Simulation summary

| Formula | System | Theory | Remark | Result |
|---|---|---|---|---|
| amorphous oxide with a metal composition of In:Ga:Zn = 4:1:1 | In atom (bonded to 6 O; 2.95 Å from the defect) at interstitial H (charge -1; as H on metal; nearest metals In at 1.9 Å, In at 2.1 Å, In at 2.9 Å, In at 3.0 Å and Zn at 3.4 Å) | LAK on r²SCAN geometries | such values missed their lab check, which had only other elements; a learned potential made the glass; usually not the lowest form at this charge | quadrupole coupling C_Q of ¹¹⁵In -143 MHz |
| amorphous form of In₂O₃ | O atom (bonded to 4 In; 3.74 Å from the defect) at interstitial H (charge +1; as a hydroxyl; nearest metals In at 2.6 Å, In at 2.6 Å, In at 2.8 Å, In at 2.8 Å and In at 3.5 Å) | HSE06 on r²SCAN geometries | such values missed their lab check; a learned potential made the glass | quadrupole coupling C_Q of ¹⁷O -3.16 MHz |
| adsorbate-free Ge(001)-(2x1) | band of the rock of SiH2 bonded to Ge and Si (mixed with the rock of SiH3 bonded to Si; one mode per cell) at the reacting site after the step Si2H6(g) → Si2H5* + H* (at neighbouring atoms of two dimers in one row (bare Ge and bare Ge)), computational cell 2.6 nm² in area | r²SCAN+rVV10 | the product may have lower forms | harmonic wavenumber 348 cm-1; harmonic wavenumber with D in place of H 253 cm-1 |
| amorphous oxide with a metal composition of In:Ga:Zn = 10:1:1 | In atom (bonded to 5 O; 3.89 Å from the defect) at an O vacancy (charge +2; the missing O was bonded to 3 In and 1 Zn; nearest metals Zn at 2.1 Å, In at 2.2 Å, In at 2.3 Å, In at 2.3 Å and Ga at 3.4 Å) | r2SCAN | such values missed their lab check, which had only other elements; a learned potential made the glass | quadrupole coupling C_Q of ¹¹⁵In -315 MHz; field-gradient asymmetry η 0.63 |
| gas-phase DI process e⁻ + BH₂(CO) → 2e⁻ + BH₂⁺ + CO | - | ωB97M-V//ωB97X-D3(BJ) | not checked against measurements | thermochemical threshold energy at 0 K 10.44 eV |
| pyridine adsorbed on α-quartz SiO2(0001) with 9.7 geminal silanols per nm² | coverage 0.70 per nm², intact | ωB97M-V//r²SCAN+rVV10 | the same calculation in r2SCAN+rVV10 missed its lab check | adsorption energy (negative if bound) -0.62 eV |
| a free-standing (100) film of 6 cation layers cut from monoclinic (P21/c) ZrO2 | with 2 × (O replaced by 2 F) on each face per 28 Å² cell | PBEsol on r²SCAN+rVV10 geometries | not checked against measurements | surface energy (mean of both faces, relative to the crystal and free HF and H2O at 0 K) -0.78 J/m2; energy relative to the bulk monoclinic (P21/c) phase and free HF and H2O at 0 K -223.7 meV per cation; energy change from the bare film (per O replaced by 2 F, taking up HF and giving off H2O, negative if favorable) -2.051 eV; magnitude of the difference between its faces' vacuum levels 0.00 eV |
| hydrolytic cleavage of the silicon–oxygen bond of the SiO₂ model compound Si(OSiH₃)(OH)F-OSiH₃ by H2O in an aqueous medium | associative reaction in pure water with 3 more waters included explicitly | ωB97M-V/SMD//B3LYP-D4 | this method missed its lab check; the change with temperature is unreliable | Gibbs energy barrier at 80 °C (largest rise from the reactants or any minimum reached first) 68.2 kJ/mol; log10 of the Eyring rate per bond in s⁻¹ (80 °C, in pure water) 2.8; Gibbs energy barrier at 160 °C (largest rise from the reactants or any minimum reached first) 82.9 kJ/mol; log10 of the Eyring rate per bond in s⁻¹ (160 °C, in pure water) 3.0 |
| gas-phase reaction Ge(hmds)2 + HF → GeF(hmds) + SiMe3(NHSiMe3) | hmds: bis(trimethylsilyl)amido | transition-state theory on ωB97M(2)//PBE0-D3(BJ) | not checked against measurements; the reactants first form a complex; the barrier from the reactants' complex may be much higher | log10 of the rate per molecule in s⁻¹ under 100 Pa of the co-reactant (200 °C) 2.9; log10 of the rate per molecule in s⁻¹ under 100 Pa of the co-reactant (300 °C) 2.8; log10 of the rate per molecule in s⁻¹ under 100 Pa of the co-reactant (400 °C) 2.8 |
| Rh(CH2CHCHCH2)Cp adsorbed on Rh(211) precovered with 11.2 H per nm² | slab area 1.78 × 10⁻¹⁴ cm² per cell | rev-vdW-DF2 | - | net Bader charge on the adsorbate -0.02 e; work function change on adsorption -1.07 eV; highest harmonic wavenumber of the adsorbate 3131 cm-1 |
| amorphous In-Ga-Zn oxide (In:Ga:Zn = 1:3:2) | Zn atom (bonded to 4 O; 3.40 Å from the defect) at an O vacancy (charge +2; the missing O was bonded to 3 Ga; nearest metals Ga at 1.9 Å, Ga at 1.9 Å, Ga at 2.4 Å, Zn at 2.7 Å and Zn at 3.1 Å) | r2SCAN | such values missed their lab check; a learned potential made the glass | quadrupole coupling C_Q of ⁶⁷Zn -16.0 MHz; field-gradient asymmetry η 0.51 |
| isolated slab with 8 metal-atom layers built from bulk P42/nmc HfO₂ in the (112) orientation | top and bottom surfaces each with 3 H₂O added per 36 Å², Miller indices of the 3.6 × 3.6 × 5.2 Å cell | one-shot HSE06 on r²SCAN+rVV10 orbitals and geometries | not checked against measurements; it may have no barrier to the lower form; only metastable | energy relative to the bulk monoclinic (P21/c) phase and free H2O at 0 K 100.7 meV per cation |